Calculated properties

r²SCAN gives a Ga-for-Al substitution (Ga<sub>Al</sub>) (site 2 of 2) in trigonal La<sub>9</sub>Al<sub>3</sub>N<sub>2</sub> (P-3m1) (1 in every 6 substituted) a density of states within about 0.4 eV of the Fermi level of 0.808 states/eV per atom. LDA predicts that a neutral Bi vacancy (V<sub>Bi</sub>) in trigonal RbGaBiH (P3m1) (36-atom supercell, elemental reference states) (remark: doubtful: it includes the strain energy of another functional's geometry) has a defect formation energy of 2.59 eV. PBEsol gives a neutral Li interstitial defect (Li<sub>i</sub>) in trigonal In<sub>3</sub>GaAl<sub>4</sub>N<sub>8</sub> (P3m1) (48-atom supercell, elemental reference states) a defect formation energy of 1.48 eV. PBEsol predicts that a (10-10)-oriented rhombohedral NaAcPo<sub>2</sub> surface (R-3m) (d<sub>slab</sub> = 8.3 Å) has an ionization potential of 4.25 eV. HSE06 gives a Ni-for-Ge substitution (Ni<sub>Ge</sub>) in α-quartz germania (1 in every 9 substituted) a calculated gap between filled and empty levels of 1.567 eV, a net spin moment of the cell of 4 μB and a largest spin moment on one atom of 2.197 μB. r²SCAN gives a Sb-for-Ta substitution (Sb<sub>Ta</sub>) (site 1 of 3) in 4H(a)-tantalum diselenide (1 in every 12 substituted) a density of states within about 0.4 eV of the Fermi level of 0.588 states/eV per atom. MACE-MPA-0 (machine-learned potential) gives trigonal Ba<sub>2</sub>Sr<sub>7</sub> (P-3m1) a volume of 56.0 Å³ per atom. r²SCAN gives orthorhombic ordered Cs<sub>0.5</sub>Na<sub>2.5</sub>As (Immm) a volume of 33.1 Å³ per atom. LDA gives the (11-20) facet of rhombohedral KZn4P3 (R-3m, #166) (slab thickness = 10.0 Å) an electron affinity of 3.69 eV. r²SCAN predicts that an As-for-Se substitution (As<sub>Se</sub>) (site 4 of 7) in alpha-K<sub>2</sub>Bi<sub>8</sub>Se<sub>13</sub> (1 in every 26 substituted) has a lattice constant a of 4.185 Å, a lattice constant b of 12.22 Å, a lattice constant c of 13.89 Å, a mean distance from the doped site to its 3 nearest neighbours of 2.841 Å and a change in volume per atom of -0.717 %. LDA predicts that a (001)-oriented tetragonal Ta<sub>2</sub>Mn surface (I4/mmm) (d<sub>slab</sub> = 19.3 Å) (remark: doubtful: it includes the strain energy of another functional's geometry) has a surface energy of 3.51 J/m². HSE06 gives the (101) surface of NiAu2Zn3 (P4/mmm) (8.6 Å film) a density of states within about 0.2 eV of the Fermi level of 0.254 states/eV per atom. mBJ gives C substituting for N (next to 4 Hf and 1 N) in Hf2N2O (C2/m) (16.7% C) a calculated widest gap near the Fermi level of 0.694 eV and a calculated gap between filled and empty levels of 0.000 eV. HSE06 gives a neutral Sn-on-Cd antisite (Sn<sub>Cd</sub>) in orthorhombic Pb<sub>2</sub>CdSnS<sub>4</sub> (Pmm2) (32-atom supercell) a calculated gap between filled and empty levels of 0.156 eV. PET-MAD-S 1.6 (machine-learned potential) gives rhombohedral Ag<sub>2</sub>ZrCl<sub>6</sub> (R-3) a volume of 25.5 Å³ per atom. r²SCAN gives a (11-20)-oriented trigonal BeZn<sub>2</sub>SeTe<sub>2</sub> surface (P3m1) (d<sub>slab</sub> = 4.1 Å) a surface energy of 0.27 J/m². HSE06 gives tetragonal PdPtCu<sub>2</sub> (P4/mmm) (remark: doubtful: it includes the strain energy of another functional's geometry) an energy of mixing from PdCu and PtCu in the Pm-3m structure of -9.056 meV/atom. r²SCAN gives a neutral Al interstitial in HfPt5Al (P4/mmm) (28-atom cell) a largest shift of a host atom of 0.070 Å. r²SCAN predicts that tetragonal SrTa<sub>2</sub>Nb<sub>2</sub>O<sub>6</sub> (P4/mmm) has a lattice constant a of 4.161 Å and a lattice constant c of 8.081 Å. PBEsol gives NaSr3Sb2H (Immm) an energy of formation of -0.89 eV per atom. r2SCAN+D3(BJ) gives a neutral Al-on-Sb antisite (Al<sub>Sb</sub>) in orthorhombic Al<sub>6</sub>As<sub>5</sub>Sb (Pmm2) (72-atom supercell, elemental reference states) (remark: doubtful) a defect formation energy of 2.80 eV. WC gives the (100) facet of orthorhombic Ta2NbWRu2 (Cmmm, #65) (slab thickness = 6.7 Å) a density of states within about 0.2 eV of the Fermi level of 0.858 states/eV per atom. r²SCAN predicts that monoclinic Na<sub>2</sub>Li<sub>2</sub>ZrSO<sub>3</sub> (Cm) (remark: doubtful) has a mean electron mass of 1.48 electron masses. PBEsol gives tetragonal CoNi<sub>2</sub>Sb (P4/mmm) a density of states within about 0.4 eV of the Fermi level of 0.895 states/eV per atom.